First-principles data

Within evGW@r2SCAN, Sc2GaAlN4 in P2/m, #10 (+1% uniaxial strain along [100]) is found to have a theoretical smallest valence-to-conduction band gap at the same k-point of 2.765 eV. Within AM05, Cs2KIrBr6 in Fm-3m is found to have a hole effective mass (harmonic mean over directions) of 2.776 m0, a Hill-averaged shear modulus G_H of 6.36 GPa, an isotropic Young's modulus in the Voigt–Reuss–Hill (VRH) scheme of 16.63 GPa, an elastic stiffness constant C11 of 31.78 GPa, an elastic stiffness constant C12 of 5.57 GPa and an elastic stiffness constant C44 of 3.74 GPa. BaMgCu2P2 in P-3m1, #164 was studied in BEEF-vdW, where its enthalpy of formation equals -0.61 eV per atom. Zn3SSeTe in Cm, #8 was studied in HISS+SOC, where its theoretical energy gap equals 2.42 eV. Within r²SCAN, TaMoRu3Pt3 in P-6m2, #187 is found to have an enthalpy of formation of -0.37 eV per atom. Within r²SCAN, Ir2CoAl3 in P4/mmm is found to have a volume per atom of 12.8 Å³/atom. hexagonal NbB2 (+3.6% shear strain between [11-20] and [0001]) was studied in HSE, where its softest optical mode frequency at q = 0 (negative if unstable) equals 413.1 1/cm. Within HSE, Sr6Bi3IBr2 in C2/m (+4.5% biaxial strain in the (001) plane) is found to have a volume per atom of 41.0 Å³/atom. Within r²SCAN, Al4As3Sb in R3m, #160 is found to have a volume per atom of 24.4 Å³/atom. Ba2SrInC in P4/mmm was studied in LDA, where its density of states within about 0.2 eV of the Fermi energy equals 1.679 states/eV per atom. Mg4SSe3 in R3m was studied in LDA, where its enthalpy of formation equals -1.30 eV per atom. CuAl5 in P-1, #2 was studied in GGA-PBEsol, where its mass density equals 3.615 g/cm³, its mean NN distance equals 2.721 Å, its cell parameter a equals 2.794 Å, its unit cell dimension b equals 4.788 Å, its cell parameter along the c axis equals 7.309 Å and its average distance from the Cu site to its 12 nearest neighbors equals 2.755 Å. Within evGW@r2SCAN, Na2TlInBr4 in P2/m, #10 is found to have a theoretical smallest valence-to-conduction band gap at the same k-point of 4.710 eV. MgLiCuSnS4 in I-4 (+3% biaxial strain in the (001) plane) was studied in HSE, where its strain component in the direction normal to (001) equals -3.933 %. ScInN2 in R3m, #160 (-1.5% biaxial strain in the (0001) plane, other dimensions held) was studied in GGA-PBEsol, where its energy difference ΔE with respect to the unstrained lattice equals 7.722 meV/atom and its average in-plane stress (σ_xx + σ_yy)/2 (tensile > 0) equals -5.478 GPa. La2Al3Ga in Pmm2 was studied in HISS, where its theoretical energy gap equals 0.00 eV. Within SevenNet-l3i5 (machine-learned potential), Pd5Al7 in I4mm is found to have an elastic stiffness constant C44 of 25.27 GPa, a VRH Poisson's ratio of 0.406, a polycrystalline longitudinal sound velocity of 5.178 km/s, a transverse wave speed c_T in a polycrystalline solid of 2.058 km/s and a Debye temperature Θ_D from the average sound velocity of 268.7 K. Cs2HgSiSe4 in I-42m, #121 was studied in r2SCAN+SOC (remark: doubtful), where its CBM effective mass equals 0.39 m0. Within HSE, In2SnO5 in Cmcm, #63 is found to have a theoretical smallest valence-to-conduction band gap at the same k-point of 3.036 eV. When unstrained Pt0.5Ni0.5 (alloy, disordered fcc, Fm-3m) is measured, the band gap is 0 eV (a metal, no gap). NiPt in R-3m, #166 (+1.5% biaxial strain in the (10-10) plane) was studied in rev-vdW-DF2, where its theoretical energy gap equals 0.00 eV. Within HSEsol, Ir7In in Fm-3m, #225 is found to have a softest optical mode frequency at q = 0 (negative if unstable) of 96.67 1/cm. Within r²SCAN, Mg4PtAu3Sb4 in P-43m is found to have a maximum zone-centre vibrational frequency of the computational cell of 245.9 1/cm and an E_mix (ref. MgPtSb and MgAuSb, both F-43m) of -28.09 meV/atom. GdSnAl3 in I4mm was studied in HSE (remark: without LO-TO splitting), where its highest-frequency Γ mode without LO–TO splitting equals 344 1/cm. Sr5CaAg4Zn2 in C2/m, #12 was studied in r²SCAN, where its enthalpy of formation equals -0.20 eV per atom. Rb2ZnF6 in Fm-3m, #225 was studied in vdW-DF-cx, where its enthalpy of formation equals -2.18 eV per atom. Within LAK, Ca2ScTaO6 in P4/mmm, #123 is found to have a CBM effective mass of 0.65 m0. TiTa3 in P4/mmm, #123 was studied in GGA-PBEsol, where its bulk resistivity at room temperature equals 31.7 μΩ·cm. Within r²SCAN, GaB2As3 in P3m1, #156 (on the lattice of GaB2P3) is found to have a density of states within about 0.2 eV of the Fermi energy of 0.057 states/eV per atom. Within PET-MAD-S 1.6+D3(BJ) (machine-learned potential), MgCd5S6 in Cm, #8 (-1.2% biaxial strain in the (010) plane) is found to have an energy difference ΔE with respect to the unstrained lattice of 1.817 meV/atom and an average in-plane stress (σ_xx + σ_yy)/2 (tensile > 0) of -0.975 GPa. Within r²SCAN, Ba2ZrFeO6 in Fm-3m, #225 is found to have a cell parameter a of 8.130 Å, a mass density of 6.398 g/cm³ and a mean NN distance of 2.162 Å. HfZrTiS2Se4 in Cm, #8 was studied in rVV10, where its volume per atom equals 23.9 Å³/atom. Within HSE, Al4Sb3P in P-43m is found to have a volume per atom of 26.9 Å³/atom.